Calculated properties

formula; space group; case; theory; remark; result
Ge₆SeTe₅; Cm, monoclinic; ε_biax = +2% in the (001) plane, all other strains zero; SCAN; -; "directional harmonic mean hole mass ⟨1/mh*⟩⁻¹ 0.202 m_e; elastic strain energy 5.399 meV atom⁻¹; average in-plane stress (tensile positive) 1.631 GPa"
cadmium metastannate; R32, rhombohedral; (112̄0) in-plane biaxial strain of +0.8%; GGA-PBEsol; doubtful; directional harmonic mean hole mass ⟨1/mh*⟩⁻¹ 1.597 m_e
Ba₃In₂O₆ (barium indium oxide); I4/mmm, tetragonal; -; AM05; -; directional harmonic mean hole mass ⟨1/mh*⟩⁻¹ 1.169 m_e
Si₂GeO₆; C2, monoclinic; ε_biax = +3% in the (001) plane, all other strains zero; GGA-PBE; doubtful; directional harmonic mean hole mass ⟨1/mh*⟩⁻¹ 3.425 m_e
Cd₆S₄TeSe; R3, rhombohedral; -; GLLB-SC; -; directional harmonic mean hole mass ⟨1/mh*⟩⁻¹ 0.376 m_e
Cs4HgCdTe2; R-3m; -; GGA-PBE; doubtful; directional harmonic mean hole mass ⟨1/mh*⟩⁻¹ 0.922 m_e
MgZn7O8; Cm; +1% uniaxial strain along [100]; GGA-PBEsol; -; "directional harmonic mean hole mass ⟨1/mh*⟩⁻¹ 0.516 m_e; elastic strain energy 0.436 meV atom⁻¹; uniaxial stress (tension positive) 1.300 GPa"
lithium cesium molybdate; Cm, monoclinic; -; GGA-PBE; doubtful; directional harmonic mean hole mass ⟨1/mh*⟩⁻¹ 7.369 m_e
KMgLaMoO6; F-43m; -; LDA; doubtful; directional harmonic mean hole mass ⟨1/mh*⟩⁻¹ 1.502 m_e
YLu3Ni4Sb4; P-43m; at 12 GPa; GGA-PBEsol; doubtful: the gap is so narrow that the bands may be inverted; directional harmonic mean hole mass ⟨1/mh*⟩⁻¹ 0.284 m_e
Pb₂SnTiO₆ (lead tin titanium oxide); P2₁/c, monoclinic; (001) in-plane biaxial strain of +1.5%; GGA-PBEsol; doubtful; directional harmonic mean hole mass ⟨1/mh*⟩⁻¹ 0.895 m_e
Ga₄TeSeS₂; P3m1, trigonal; -; vdW-DF2; doubtful: the gap is so narrow that the bands may be inverted; directional harmonic mean hole mass ⟨1/mh*⟩⁻¹ 0.247 m_e